Computed values

Within r2SCAN+rVV10, ScSe3 [Cmcm] is found to have a mean Bader basin volume (Sc) of 10.8 Å³ and a mean Bader basin volume (Se) of 24.5 Å³.

orthorhombic Sr3Mg8Zn3 [Immm, No. 71] was studied in r2SCAN, where its mean Bader basin volume (Sr) equals 23.1 Å³, its mean Bader basin volume (Mg) equals 21.1 Å³ and its mean Bader basin volume (Zn) equals 46.2 Å³.

Within r2SCAN, monoclinic Ag2AuAlF6 [C2/m, No. 12] is found to have a mean Bader basin volume (Ag) of 17.6 Å³, a mean Bader basin volume (Au) of 20.8 Å³, a mean Bader basin volume (Al) of 3.0 Å³ and a mean Bader basin volume (F) of 12.7 Å³.

BaTeF6 [C2/m] was studied in r2SCAN, where its mean Bader basin volume (Ba) equals 26.8 Å³, its mean Bader basin volume (Te) equals 13.2 Å³ and its mean Bader basin volume (F) equals 18.2 Å³.

orthorhombic Mg11Cu4In9 [Cmmm, No. 65] was studied in r2SCAN, where its mean Bader basin volume (Mg) equals 7.1 Å³, its mean Bader basin volume (Cu) equals 25.5 Å³ and its mean Bader basin volume (In) equals 34.3 Å³.

Within r2SCAN, rhombohedral Mg2PtZn3 [R-3m, No. 166] is found to have a mean Bader basin volume (Mg) of 6.4 Å³, a mean Bader basin volume (Pt) of 29.6 Å³ and a mean Bader basin volume (Zn) of 17.7 Å³.

Within r2SCAN, Nb6Mo5Ir [Immm] is found to have a mean Bader basin volume (Nb) of 14.5 Å³, a mean Bader basin volume (Mo) of 17.9 Å³ and a mean Bader basin volume (Ir) of 22.1 Å³.

Within r2SCAN+rVV10, monoclinic Y6AsTe3S2 [C2/m, No. 12] is found to have a mean Bader basin volume (Y) of 16.3 Å³, a mean Bader basin volume (As) of 32.9 Å³, a mean Bader basin volume (Te) of 39.2 Å³ and a mean Bader basin volume (S) of 28.2 Å³.

Within r2SCAN, rhombohedral Sr2Mg3Au6 [R-3c, No. 167] is found to have a mean Bader basin volume (Sr) of 19.2 Å³, a mean Bader basin volume (Mg) of 6.8 Å³ and a mean Bader basin volume (Au) of 30.8 Å³.

monoclinic Sr3TaO6 [P21/c, No. 14] was studied in r2SCAN, where its mean Bader basin volume (Sr) equals 16.8 Å³, its mean Bader basin volume (Ta) equals 9.0 Å³ and its mean Bader basin volume (O) equals 15.5 Å³.

tetragonal Hg5In2Se8 [I-4m2, No. 119] was studied in r2SCAN+rVV10, where its mean Bader basin volume (Hg) equals 26.2 Å³, its mean Bader basin volume (In) equals 21.2 Å³ and its mean Bader basin volume (Se) equals 31.8 Å³.

Within r2SCAN, Ba2CuAl4Si3 [P-4m2] is found to have a mean Bader basin volume (Ba) of 25.2 Å³, a mean Bader basin volume (Cu) of 22.0 Å³, a mean Bader basin volume (Al) of 11.6 Å³ and a mean Bader basin volume (Si) of 31.4 Å³.

hexagonal Ti6InSb2 [P-62m, No. 189] was studied in r2SCAN, where its mean Bader basin volume (Ti) equals 13.6 Å³, its mean Bader basin volume (In) equals 27.8 Å³ and its mean Bader basin volume (Sb) equals 30.6 Å³.

Y3Sn4 [Cmcm] was studied in r2SCAN, where its mean Bader basin volume (Y) equals 18.1 Å³ and its mean Bader basin volume (Sn) equals 34.5 Å³.

Within r2SCAN, hexagonal Sr2Pt7Al12 [P-6, No. 174] is found to have a mean Bader basin volume (Sr) of 17.5 Å³, a mean Bader basin volume (Pt) of 34.3 Å³ and a mean Bader basin volume (Al) of 7.3 Å³.

orthorhombic Ta4Ir5Al [Pmmm, No. 47] was studied in r2SCAN, where its mean Bader basin volume (Ta) equals 12.6 Å³, its mean Bader basin volume (Ir) equals 19.8 Å³ and its mean Bader basin volume (Al) equals 5.8 Å³.